First-principles data

We ran PBEsol ΔSCF on r²SCAN+rVV10 geometries on a surface Mo atom (bonded to 10 Mo, and to C and Al of the adsorbate; 0.2 Å above the adsorbate-free surface's top heavy atom) beside the adsorbed product of the step AlMe3 → AlMe2* + Me* on bare Mo(110) (coverage 0.89 per nm²) (remark: its lab check passed, but had no case like this; the product may have lower forms) and found that its BE(Mo 3d5/2) relative to the Fermi edge with single-line experimental calibration is 227.91 eV and its XPS chemical shift of Mo 3d5/2 from the substrate component is 0.01 eV.